DFT results

r2SCAN+rVV10 run on bare (110)-oriented molybdenum surface, surface Mo atom (bonded to 10 Mo, and to 2 C of the adsorbate; 0.1 Å above the adsorbate-free surface's top heavy atom; one of 2 alike) beside intact adsorbed benzene, 0.89 nm⁻² coverage finished: minimum bond distance r_min(Mo–Mo) = 2.72 Å, longest Mo-Mo bond distance = 3.16 Å, shortest surface–adsorbate Mo–C distance = 2.21 Å, distance from Mo to its farthest bonded C neighbour in the adsorbate = 2.55 Å